crystal & space group & system & method & ionization energy [eV] & experiment \\
\hline
YZnAsO & R-3m, rhombohedral & (11-20) slab, 9.8 Å thick & r2SCAN meta-GGA & 4.2 & - \\
SrPbSe2 & P4/mmm & (110) surface, 18.4 Å film & vdW-DF3-opt2 & 4.5 & - \\
orthorhombic perovskite CaHfS$_3$ & - & (1 0 0) slab, 10.4 Å thick & DFT (PBEsol) & 6.1 & - \\
Li$_2$YO$_6$I & R-3, rhombohedral & (11-20) slab, 10.3 Å thick & HISS & 8.2 & - \\
LaPbSbO$_6$ & P312, trigonal & (11-20) slab, 10.9 Å thick & r2SCAN meta-GGA & 7.1 & - \\
CsClF6 & R-3m & (11-20) surface, 14.3 Å film & PBEsol+D3 & 7.4 & - \\
Mg$_2$V$_3$O$_8$ & C2/m, monoclinic & (1 0 0) slab, 14.6 Å thick & r2SCAN meta-GGA & 3.4 & - \\
ScAg$_2$InO$_4$ & P-3m1, trigonal & (10-10) slab, 8.4 Å thick & HSE12s & 6.2 & - \\
Cd$_2$OSe & Cmc2$_1$, orthorhombic & (1 1 0) slab, 3.6 Å thick & DFT-LDA & 5.8 & - \\
BeGeN$_2$ & - & (110)-oriented film, approximately 7 Å thick, indexed in the unit cell of the ordered structure & rVV10 & 6.0 & - \\
BaPbHgO$_2$Br$_2$ & Cm, monoclinic & (0 1 0) slab, 10.3 Å thick & r2SCAN meta-GGA & 5.4 & - \\
Ag2CuInSe4 & I-42m & (100) surface, 3.6 Å film & r2SCAN meta-GGA & 6.0 & - \\
NiAs-type BaO & P63/mmc & (10-10) surface, 16.2 Å film & DFT (PBEsol) & 1.9 & BaO (Fm-3m): ionisation energy = 5 eV (photoemission threshold) \\
ordered AlP$_{0.8}$Sb$_{0.2}$ & I-4, tetragonal & (1 0 0) slab, 4.4 Å thick & BLYP+D3 & 4.6 & - \\
CsScGeBr6 & P312 & (11-20) surface, 10.5 Å film & SG4 & 6.1 & - \\
BaZnO2 & Pna21 & (100) surface, 6.3 Å film & HSE06 hybrid DFT & 4.0 & - \\